Calculated properties

Q: What does r2SCAN+rVV10 give for an orthorhombic (Pca2_1) HfO<sub>2</sub>(001) ferroelectric capacitor with Zr-terminated ZrN(111) electrodes at zero bias (8 cation planes across the film, misfit taken up by straining the rock-salt ZrN, abrupt single-domain approximation, P measured from cubic fluorite, planes indexed from the interface at the tail of P) (remark: not checked against measurements; the electrode is strained by up to 6.9%)?
A: The mean cation Bader charge in cation plane 1 is 2.18 e, the mean cation Bader charge in cation plane 2 is 2.66 e, the mean cation Bader charge in cation plane 3 is 2.66 e, the mean cation Bader charge in cation plane 4 is 2.66 e, the mean cation Bader charge in cation plane 5 is 2.66 e and the mean cation Bader charge in cation plane 6 is 2.65 e.

Q: What does r2SCAN+rVV10 give for the short-circuited TiN(111)/wz-Al<sub>0.67</sub>Sc<sub>0.33</sub>N(0001)/TiN(111) heterostructure with each electrode terminated by its Ti plane (8 cation planes thick, ordered alloy with zigzag chains of the rarer cation, at +1% biaxial strain, rock-salt TiN strained to fit the film, abrupt single-domain model, planes counted from the interface that the polarization points away from) (remark: not checked against measurements)?
A: The mean cation Bader charge in cation plane 1 is 2.14 e, the mean cation Bader charge in cation plane 2 is 2.23 e, the mean cation Bader charge in cation plane 3 is 2.23 e, the mean cation Bader charge in cation plane 4 is 2.23 e, the mean cation Bader charge in cation plane 5 is 2.23 e and the mean cation Bader charge in cation plane 6 is 2.23 e.

Q: What does r2SCAN+rVV10 give for a short-circuited Pt(001)/BaTiO<sub>3</sub>(001)/Pt(001) capacitor with a tetragonal P4mm film (9 cation planes thick, ending in BaO, fcc Pt strained to fit the film, abrupt single-domain model, planes counted from the interface that the polarization points away from) (remark: not checked against measurements)?
A: The mean cation Bader charge in cation plane 1 is 1.51 e, the mean cation Bader charge in cation plane 2 is 2.26 e, the mean cation Bader charge in cation plane 3 is 1.57 e, the mean cation Bader charge in cation plane 4 is 2.28 e, the mean cation Bader charge in cation plane 5 is 1.57 e and the mean cation Bader charge in cation plane 6 is 2.28 e.

Q: What does r2SCAN+rVV10 give for a short-circuited Pd(001)/KNbO<sub>3</sub>(001)/Pd(001) capacitor with a tetragonal P4mm film (17 cation planes thick, ending in KO, fcc Pd strained to fit the film, abrupt single-domain model, planes counted from the interface that the polarization points away from) (remark: not checked against measurements)?
A: The mean cation Bader charge in cation plane 1 is 0.79 e, the mean cation Bader charge in cation plane 2 is 2.84 e, the mean cation Bader charge in cation plane 3 is 0.83 e, the mean cation Bader charge in cation plane 4 is 2.86 e, the mean cation Bader charge in cation plane 5 is 0.83 e and the mean cation Bader charge in cation plane 6 is 2.86 e.

Task: estimate the r2SCAN+rVV10 result for a ferroelectric Pca2_1 Hf<sub>0.5</sub>Zr<sub>0.5</sub>O<sub>2</sub>(001) film sandwiched between W(110) electrodes under short-circuit conditions (8 cation planes thick, ordered alloy, bcc W strained to fit the film, abrupt single-domain model, polarization counted from cubic fluorite, with 1/2 O added for each outermost cation at its top interface, polarized away from the top interface, planes counted from the interface that the polarization points away from) (remark: not checked against measurements).
Answer: mean cation Bader charge in cation plane 1 2.59 e, mean cation Bader charge in cation plane 2 2.67 e, mean cation Bader charge in cation plane 3 2.67 e, mean cation Bader charge in cation plane 4 2.67 e, mean cation Bader charge in cation plane 5 2.67 e and mean cation Bader charge in cation plane 6 2.67 e

Task: estimate the r2SCAN+rVV10 result for the short-circuited TiC(111)/wz-Al<sub>0.67</sub>Sc<sub>0.33</sub>N(0001)/TiC(111) heterostructure with each electrode terminated by its Ti plane (abrupt-interface single-domain slab with 8 cation planes, minority cations forming ordered zigzag chains, film lattice imposed in plane on NaCl-structure TiC, polarization directed toward higher plane numbers) (remark: not checked against measurements; the electrode is strained by up to 7.1%).
Answer: mean cation Bader charge in cation plane 1 2.19 e, mean cation Bader charge in cation plane 2 2.22 e, mean cation Bader charge in cation plane 3 2.23 e, mean cation Bader charge in cation plane 4 2.23 e, mean cation Bader charge in cation plane 5 2.23 e and mean cation Bader charge in cation plane 6 2.22 e

Task: estimate the r2SCAN+rVV10 result for a short-circuited metal-ferroelectric-metal capacitor of P4mm BaTiO<sub>3</sub>(001) with RuO<sub>2</sub>-terminated SrRuO<sub>3</sub>(001) as the metal (abrupt interfaces, cubic perovskite SrRuO<sub>3</sub> strained to match a single-domain, BaO-terminated film of 17 cation planes, biaxial film strain -3%, planes numbered from the film face carrying negative bound charge) (remark: not checked against measurements).
Answer: mean cation Bader charge in cation plane 1 1.57 e, mean cation Bader charge in cation plane 2 2.28 e, mean cation Bader charge in cation plane 3 1.56 e, mean cation Bader charge in cation plane 4 2.28 e, mean cation Bader charge in cation plane 5 1.56 e and mean cation Bader charge in cation plane 6 2.28 e

Task: estimate the r2SCAN+rVV10 result for a short-circuited Ir(001)/BaTiO<sub>3</sub>(001)/Ir(001) capacitor with a tetragonal P4mm film (16 cation planes thick, ending in TiO2 below and BaO above, fcc Ir strained to fit the film, abrupt single-domain model, polarized toward the top interface, planes counted from the interface that the polarization points away from) (remark: not checked against measurements).
Answer: mean cation Bader charge in cation plane 1 2.14 e, mean cation Bader charge in cation plane 2 1.57 e, mean cation Bader charge in cation plane 3 2.28 e, mean cation Bader charge in cation plane 4 1.56 e, mean cation Bader charge in cation plane 5 2.28 e and mean cation Bader charge in cation plane 6 1.56 e